r²SCAN+rVV10 run on α-cristobalite SiO₂(101) slab bearing 4.9 single silanols (≡Si-OH) per square nanometer of surface, band of the O-H stretch of weakly hydrogen-bonded OH bonded to Si (one mode per cell) at the reacting site before the step O-HfCl3* + H → O-HfCl2* + HCl (earlier: HfCl4 binds at O-H and loses Cl as HCl), A_cell = 1.6 nm² (remark: such values missed their lab check in r2SCAN+rVV10) finished: ω_harm = 3776 cm⁻¹, harmonic band position after H → D exchange = 2750 cm⁻¹
DFT (r2SCAN) run on monoclinic HfO₂ in P2₁/c, #14, C–Sc complex (C_O–Sc_Hf), charge 0, at a 3-fold site of O, C1 symmetry, local vibrational mode: the only one, mainly a stretch of O-C (remark: its lab check passed, but had no case like this) finished: harmonic vibrational wavenumber = 1029 cm⁻¹, harmonic wavenumber ν̃ with the defect's carbon-12 atom replaced by carbon-13 = 1003 cm⁻¹, harmonic wavenumber after ¹⁶O → ¹⁸O isotopic substitution of one oxygen atom 1.40 Å from the defect's carbon = 1011 cm⁻¹
HSE06 at r²SCAN's lattice run on C in Fd3̄m, #227, C interstitial (Cᵢ), charge -1, D2 but nearly D2d symmetry, local vibrational mode: the 2nd highest of 2 finished: harmonic vibrational wavenumber = 1603 cm⁻¹
DFT (PBEsol) run on 2H-MoS₂ in P6₃/mmc, #194, Cl–N complex (Cl_S–N_S), 2H polytype, at the measured lattice, charge -1, Cs symmetry, local vibrational mode: the 2nd highest of 4 finished: harmonic vibrational wavenumber = 579 cm⁻¹
DFT (PBEsol) run on amorphous InGaZnO₄ surface with 6.9 OH groups per nm², band of the Ga-O stretch of O bonded to Ga, In and Zn (mixed with the Zn-O stretch of O bonded to two Ga and two Zn; one mode per cell) at the reacting site before the step O-H* + O-ZnEt* → (O)2Zn* + C2H6 (earlier: ZnEt2 binds at O-H and loses Et as C2H6), A_cell = 1.2 nm² (remark: such values missed their lab check in r2SCAN+rVV10; one small patch, and a learned potential made the glass; less sure, as it couples to atoms that were held) finished: ω_harm = 500 cm⁻¹
PBEsol at r²SCAN's lattice run on rutile GeO₂, N–vacancy complex (N_O–V_O), charge +4, C1 but nearly Cs symmetry, local vibrational mode: the highest of 2, mainly a stretch of O-N (remark: its lab check passed, but had no case like this) finished: harmonic vibrational wavenumber = 1203 cm⁻¹
DFT (r2SCAN) run on wurtzite GaN in P63mc, B on Ga's site next to interstitial N, charge 0, Cs symmetry, local vibrational mode: the 8th highest of 10, in a phonon gap (remark: its lab check passed, but had no case like this) finished: harmonic vibrational wavenumber = 462 cm⁻¹, ν̃_harm (¹⁴N → ¹⁵N at the defect's N) = 462 cm⁻¹, harmonic vibrational frequency with the defect's ¹¹B replaced by ¹⁰B = 465 cm⁻¹, harmonic vibrational wavenumber after ¹⁴N → ¹⁵N isotopic substitution of one N atom 1.36 Å from the defect's N = 455 cm⁻¹
rev-vdW-DF2 run on Ir(111), with a quarter layer of O in fcc hollows (2×2), band of the Ir-H stretch of IrH bonded to 9 Ir (one mode per cell) at the reacting site after the step Pt(MeCp)Me3 → C9H15Pt* + H* (Pt(MeCp)Me3 dissociates at a C-H bond of the ring's methyl), A_cell = 1.0 nm² (remark: such values missed their lab check in r2SCAN+rVV10; the product may have lower forms) finished: ω_harm = 2122 cm⁻¹
rev-vdW-DF2 run on clean (110) surface of molybdenum, band of the W-F stretch of F bonded to W (one mode per cell) at the reacting site before the step WF5* → WF4* + F* (earlier: WF6 dissociates at its bond to F), A_cell = 1.1 nm² (remark: such values missed their lab check in r2SCAN+rVV10) finished: ω_harm = 594 cm⁻¹
rev-vdW-DF2 run on otherwise H-passivated (111) surface of Si, band of the Si-H stretch of SiH bonded to three Si (one mode per cell) beside the reacting site before the step SiH2Cl2(g) → SiH2Cl* + Cl* (at two neighbouring top atoms (bare Si and bare Si)), A_cell = 1.2 nm² finished: ω_harm = 2072 cm⁻¹
rev-vdW-DF2 run on β-Si₃N₄(0001) with 6.0 NH₂/nm² and 6.0 NH/nm², band of the C-C stretch of CH2 bonded to C and Si (mixed with the rock of CH3 bonded to C; the higher in wavenumber of 2 such; one mode per cell) at the reacting site after the step N-H* + Si(nPr)(OMe)3 → N-Si(nPr)(OMe)2* + MeOH, A_cell = 1.5 nm² (remark: such values missed their lab check in r2SCAN+rVV10; the product may have lower forms) finished: ω_harm = 1053 cm⁻¹
rev-vdW-DF2 run on clean (111) surface of rhodium, band of the antisymmetric deformation of CH3 bonded to C (the higher in wavenumber of 2 such; 3 modes per cell) at the reacting site after the step ZnEt2 → ZnEt* + Et*, A_cell = 1.0 nm² (remark: such values missed their lab check in r2SCAN+rVV10; the product may have lower forms) finished: harmonic band position averaged over modes with intensities as weights = 1430 cm⁻¹